First-principles data

Sr2CrF6 (P42/mnm) by r²SCAN+U -> electron density of states mass 0.73 m_e, effective density of conduction states at 300 K 1.6e+19 per cm³, distance to the next conduction band of its spin 0.16 eV, distance to the conduction bottom of the other spin 0.43 eV, hole density of states mass 23 m_e, effective density of valence states at 300 K 2.8e+21 per cm³
Sr2IrSi2 (C2/m) by r²SCAN -> nearest neighbours (Ir–Si) 2.36 Å, nearest neighbours (Sr–Si) 2.99 Å